Simulation summary

crystal & space group & theory & heat of formation [eV atom⁻¹] \\
\hline
triclinic gallium aluminum indium nitride Ga$_2$AlIn$_5$N$_8$ & P1, triclinic & PBEsol & -0.3 \\